elementary step MoO2Br2* + H* → MoO2Br* + HBr* on Mo(110) by rev-vdW-DF2 (remark: this method puts whole depositions too far uphill) → ΔrE for separately adsorbed species 2.36 eV
reaction Ru(tmm)* + O* → Ru(CH2C(CH)CH2)* + OH* on Ru(10-11), tmm: trimethylenemethane by r2SCAN+rVV10//rev-vdW-DF2 (remark: this method puts whole depositions too far uphill) → ΔrE for separately adsorbed species 0.32 eV
amorphous SiO2 with 4.1 OH/nm², reaction [C2F3O2]* + MoO2Cl2 → Cl* + [C2F3O2]MoO2Cl at a full inhibitor layer of CF3COOH (bound by CF3COOH + OH* → C2O2F3* + H2O; 3.4 per nm²), less one molecule per cell,, supercell area of 1.45 nm² by rev-vdW-DF2//r2SCAN+rVV10 (remark: not checked against measurements; one patch of a glass that a learned potential made; the slab has a lower form) → reaction energy to the adsorbed products, relative to the separated reactants 0.24 eV, net reaction energy with reactants and products at infinite separation 0.44 eV